Simulation summary

- FrClF3 (I4/mmm, No. 139): r²SCAN shifted to the HSE06 gap refractive index at long wavelengths 1.70, electronic permittivity 2.89, refractive index at 589 nm 1.74, birefringence at long wavelengths 0.052, birefringence at 589 nm 0.068, Abbe number 26
- Pr3(BO3)2Cl3 (P63/m): r²SCAN shifted to the HSE06 gap refractive index at long wavelengths 1.90, electronic permittivity 3.61, refractive index at 589 nm 1.93, birefringence at long wavelengths 0.043, birefringence at 589 nm 0.045, Abbe number 46
- Sr2PtZrO6 (Fm-3m): r²SCAN shifted to the HSE06 gap refractive index at long wavelengths 2.13, electronic permittivity 4.56, refractive index at 589 nm 2.19, Abbe number 30, onset of direct absorption at 1 per μm 4.21 eV, calculated onset above band gap 0.63 eV
- Nb2Te9 (P-1): r²SCAN+rVV10 shifted to the HSE06 gap refractive index at long wavelengths 3.71, electronic permittivity 13.7, refractive index at 589 nm 3.63, birefringence at long wavelengths 0.942, birefringence at 589 nm 0.141, onset of direct absorption at 1 per μm 1.04 eV
- C15H11NO2S6 (P-1, No. 2): r²SCAN+rVV10 shifted to the HSE06 gap refractive index at long wavelengths 1.96, electronic permittivity 3.86, refractive index at 589 nm 2.07, birefringence at long wavelengths 0.402, birefringence at 589 nm 0.502, onset of direct absorption at 1 per μm 2.60 eV
- C20H10F6 (C2/c): r²SCAN+rVV10 shifted to the HSE06 gap refractive index at long wavelengths 1.87, electronic permittivity 3.51, refractive index at 589 nm 1.99, birefringence at long wavelengths 0.677, birefringence at 589 nm 0.821, Abbe number 7.9
- SrFeIO6 (P312, No. 149): r²SCAN shifted to the HSE06 gap refractive index at long wavelengths 1.84, electronic permittivity 3.40, refractive index at 589 nm 1.88, birefringence at long wavelengths 0.103, birefringence at 589 nm 0.120, Abbe number 30
- K3LuCl6 (R-3, No. 148): r²SCAN+rVV10 shifted to the HSE06 gap refractive index at long wavelengths 1.61, electronic permittivity 2.58, refractive index at 589 nm 1.63, birefringence at long wavelengths 0.003, birefringence at 589 nm 0.003, Abbe number 45
- TlV(SO4)2 (P-3, No. 147): r²SCAN+U shifted to the HSE06 gap refractive index at long wavelengths 1.74, electronic permittivity 3.03, refractive index at 589 nm 1.77, birefringence at long wavelengths 0.001, birefringence at 589 nm 0.001, Abbe number 38
- C18H16BrFO2 (P1, No. 1): r²SCAN+rVV10 shifted to the HSE06 gap refractive index at long wavelengths 1.72, electronic permittivity 2.97, refractive index at 589 nm 1.76, birefringence at long wavelengths 0.132, birefringence at 589 nm 0.148, Abbe number 26
- BaCa2MoN4 (Pmn21, No. 31): r²SCAN shifted to the HSE06 gap refractive index at long wavelengths 2.30, electronic permittivity 5.30, refractive index at 589 nm 2.42, birefringence at long wavelengths 0.021, birefringence at 589 nm 0.028, Abbe number 15
- PuO2(OH)2 (C2/m, No. 12): r²SCAN+rVV10 shifted to the HSE06 gap refractive index at long wavelengths 1.97, electronic permittivity 3.88, refractive index at 589 nm 2.03, birefringence at long wavelengths 0.302, birefringence at 589 nm 0.280, Abbe number 20
- RbPuO3Cl (P21/m): r²SCAN shifted to the HSE06 gap refractive index at long wavelengths 1.91, electronic permittivity 3.66, refractive index at 589 nm 2.02, birefringence at long wavelengths 0.112, birefringence at 589 nm 0.171, Abbe number 7.9
- BaBO2(OH) (P21/c): r²SCAN shifted to the HSE06 gap refractive index at long wavelengths 1.63, electronic permittivity 2.66, refractive index at 589 nm 1.65, birefringence at long wavelengths 0.058, birefringence at 589 nm 0.060, Abbe number 63
- Rb2AgInCl6 double perovskite: r²SCAN+rVV10 shifted to the HSE06 gap refractive index at long wavelengths 1.81, electronic permittivity 3.29, refractive index at 589 nm 1.87, onset of direct absorption at 1 per μm 3.07 eV, calculated onset above band gap 0.74 eV, onset of direct absorption at 10 per μm 4.25 eV
- C9H9Br3N2O3 (P-1, No. 2): r²SCAN+rVV10 shifted to the HSE06 gap refractive index at long wavelengths 1.77, electronic permittivity 3.12, refractive index at 589 nm 1.81, birefringence at long wavelengths 0.349, birefringence at 589 nm 0.400, Abbe number 24
- CsAcMo2O8 (P-3m1, No. 164): r²SCAN shifted to the HSE06 gap refractive index at long wavelengths 1.73, electronic permittivity 2.99, refractive index at 589 nm 1.76, birefringence at long wavelengths 0.040, birefringence at 589 nm 0.042, Abbe number 33
- orthorhombic Sc2W3O12: r²SCAN shifted to the HSE06 gap refractive index at long wavelengths 1.78, electronic permittivity 3.17, refractive index at 589 nm 1.81, birefringence at long wavelengths 0.009, birefringence at 589 nm 0.009, Abbe number 34
- Ba3InRu2O9 (P63/mmc, No. 194): r²SCAN shifted to the HSE06 gap refractive index at long wavelengths 2.44, electronic permittivity 5.95, refractive index at 589 nm 2.60, birefringence at long wavelengths 0.336, birefringence at 589 nm 1.203, onset of direct absorption at 1 per μm 1.82 eV
- CaF2 (Pnma, No. 62): r²SCAN shifted to the HSE06 gap refractive index at long wavelengths 1.51, electronic permittivity 2.27, refractive index at 589 nm 1.51, birefringence at long wavelengths 0.004, birefringence at 589 nm 0.004, Abbe number 100 [experiment: CaF2 (Fm-3m): size of the birefringence = 0.0025 (evaporated film, from columnar microstructure, optic axis normal to film); CaF2 (fluorite, Fm-3m): electronic permittivity = 2.045; CaF2 (phase not stated): refractive index = 1.434 (bulk value)]
- LiInZrS4 (Imma, No. 74): r²SCAN shifted to the HSE06 gap refractive index at long wavelengths 2.57, electronic permittivity 6.60, refractive index at 589 nm 2.93, birefringence at long wavelengths 0.158, birefringence at 589 nm 0.387, onset of direct absorption at 1 per μm 2.21 eV
- C3H6NNaO4 (P21/c, No. 14): r²SCAN+rVV10 shifted to the HSE06 gap refractive index at long wavelengths 1.65, electronic permittivity 2.72, refractive index at 589 nm 1.67, birefringence at long wavelengths 0.316, birefringence at 589 nm 0.353, Abbe number 33
- NbAsO4 (Pnna, No. 52): r²SCAN shifted to the HSE06 gap refractive index at long wavelengths 2.22, electronic permittivity 4.92, refractive index at 589 nm 2.30, birefringence at long wavelengths 0.181, birefringence at 589 nm 0.198, Abbe number 21
- Li4CePu3S8 (R-3m, No. 166): r²SCAN shifted to the HSE06 gap refractive index at long wavelengths 2.35, electronic permittivity 5.51, refractive index at 589 nm 2.54, birefringence at long wavelengths 0.275, birefringence at 589 nm 0.443, onset of direct absorption at 1 per μm 2.32 eV
- TmVO4 (I41/amd, No. 141): r²SCAN shifted to the HSE06 gap refractive index at long wavelengths 2.04, electronic permittivity 4.17, refractive index at 589 nm 2.09, birefringence at long wavelengths 0.173, birefringence at 589 nm 0.188, Abbe number 28
- PbZn2(BO3)2 (Pccn, No. 56): r²SCAN shifted to the HSE06 gap refractive index at long wavelengths 1.76, electronic permittivity 3.11, refractive index at 589 nm 1.79, birefringence at long wavelengths 0.050, birefringence at 589 nm 0.052, Abbe number 40
- SrHfO3 (P4/mbm): r²SCAN shifted to the HSE06 gap refractive index at long wavelengths 1.95, electronic permittivity 3.82, refractive index at 589 nm 1.99, birefringence at long wavelengths 0.010, birefringence at 589 nm 0.010, Abbe number 44
- CuMg(SeO3)2 (C2/m, No. 12): r²SCAN shifted to the HSE06 gap refractive index at long wavelengths 1.85, electronic permittivity 3.41, refractive index at 589 nm 1.89, birefringence at long wavelengths 0.224, birefringence at 589 nm 0.262, Abbe number 26
- MnF4 (Cmce): r²SCAN+U+rVV10 shifted to the HSE06 gap refractive index at long wavelengths 1.84, electronic permittivity 3.38, refractive index at 589 nm 1.90, birefringence at long wavelengths 0.119, birefringence at 589 nm 0.115, Abbe number 16
- Cs3CrH6 (Fm-3m): r²SCAN shifted to the HSE06 gap refractive index at long wavelengths 1.76, electronic permittivity 3.09, refractive index at 589 nm 1.80, Abbe number 29, onset of direct absorption at 1 per μm 4.71 eV, calculated onset above band gap 0.31 eV
- BaRe2O8·H2O (P-1, No. 2): r²SCAN shifted to the HSE06 gap refractive index at long wavelengths 1.86, electronic permittivity 3.44, refractive index at 589 nm 1.89, birefringence at long wavelengths 0.009, birefringence at 589 nm 0.010, Abbe number 32
- RbHg2VBr8 (P-1): r²SCAN+rVV10 shifted to the HSE06 gap refractive index at long wavelengths 1.97, electronic permittivity 3.90, refractive index at 589 nm 2.05, birefringence at long wavelengths 0.175, birefringence at 589 nm 0.204, onset of direct absorption at 1 per μm 2.57 eV